DFT results

crystal, space group, functional, result
orthorhombic CaP4O11, Cmce, DFT (r2SCAN), electron density-of-states effective mass 0.59 m₀; Nc at 300 K 1.1e+19 cm⁻³; spacing of the two lowest CBs 0.68 eV; hole DOS mass mdh 26 m₀; Nv at 300 K 3.4e+21 cm⁻³; splitting of the top two valence bands 0.00 eV
rhombohedral RbTl2Al3F12 (rubidium thallium aluminum fluoride), R-3m, DFT (r2SCAN), electron density-of-states effective mass 5.9 m₀; Nc at 300 K 3.6e+20 cm⁻³; spacing of the two lowest CBs 0.32 eV; hole mass 17 m₀; hole DOS mass mdh 27 m₀; Nv at 300 K 3.5e+21 cm⁻³
KTlPb2Cl8, P2/m, r²SCAN+rVV10, electron density-of-states effective mass 3.5 m₀; Nc at 300 K 1.7e+20 cm⁻³; spacing of the two lowest CBs 2.15 eV; hole mass 1.1 m₀; hole DOS mass mdh 1.3 m₀; Nv at 300 K 3.9e+19 cm⁻³
tetragonal ordered GdOBr0.5Cl0.5, P4mm, r²SCAN+rVV10, electron density-of-states effective mass 2.1 m₀; Nc at 300 K 7.8e+19 cm⁻³; energy separation to the next conduction band of the same spin 0.14 eV; energy of the opposite-spin conduction band minimum above the CBM 0.07 eV; hole mass 1.9 m₀; hole DOS mass mdh 3.2 m₀
triclinic ordered Ba0.4Sr0.6Nb2O6, P1, DFT (r2SCAN), electron density-of-states effective mass 2.3 m₀; Nc at 300 K 9e+19 cm⁻³; spacing of the two lowest CBs 0.07 eV; hole mass 3.0 m₀; hole DOS mass mdh 4.5 m₀; Nv at 300 K 2.4e+20 cm⁻³
Bi3AlO6, Cmc21, DFT (r2SCAN), electron density-of-states effective mass 1.3 m₀; Nc at 300 K 3.9e+19 cm⁻³; spacing of the two lowest CBs 0.00 eV; hole mass 2.5 m₀; hole DOS mass mdh 3.6 m₀; Nv at 300 K 1.7e+20 cm⁻³
tetragonal Ba3GaO4F, I4/mcm, DFT (r2SCAN), electron density-of-states effective mass 2.0 m₀; Nc at 300 K 7.3e+19 cm⁻³; spacing of the two lowest CBs 0.23 eV; hole mass 4.8 m₀; hole DOS mass mdh 7.1 m₀; Nv at 300 K 4.8e+20 cm⁻³
orthorhombic CsKAs2P, Fmmm, r²SCAN+rVV10, electron density-of-states effective mass 0.97 m₀; Nc at 300 K 2.4e+19 cm⁻³; spacing of the two lowest CBs 0.18 eV; hole mass 0.57 m₀; hole DOS mass mdh 0.57 m₀; Nv at 300 K 1.1e+19 cm⁻³
MgTaMoO6, P42nm, r²SCAN+U, electron density-of-states effective mass 3.3 m₀; Nc at 300 K 1.5e+20 cm⁻³; energy separation to the next conduction band of the same spin 0.16 eV; energy of the opposite-spin conduction band minimum above the CBM 0.53 eV; hole mass 4.9 m₀; hole DOS mass mdh 6.3 m₀
triclinic C5H4CdN10, P-1, r²SCAN+rVV10, electron density-of-states effective mass 15 m₀; Nc at 300 K 1.4e+21 cm⁻³; spacing of the two lowest CBs 0.03 eV; hole mass 3.0 m₀; hole DOS mass mdh 5.3 m₀; Nv at 300 K 3.1e+20 cm⁻³
orthorhombic Na2MgRhF8 (sodium magnesium rhodium fluoride), Cmmm, DFT (r2SCAN), electron density-of-states effective mass 16 m₀; Nc at 300 K 1.6e+21 cm⁻³; energy separation to the next conduction band of the same spin 2.31 eV; energy of the opposite-spin conduction band minimum above the CBM 2.03 eV; hole mass 16 m₀; hole DOS mass mdh 8.5 m₀
ScAlO3, R-3, DFT (r2SCAN), electron density-of-states effective mass 11 m₀; Nc at 300 K 9.3e+20 cm⁻³; spacing of the two lowest CBs 0.07 eV; hole mass 3.9 m₀; hole DOS mass mdh 14 m₀; Nv at 300 K 1.3e+21 cm⁻³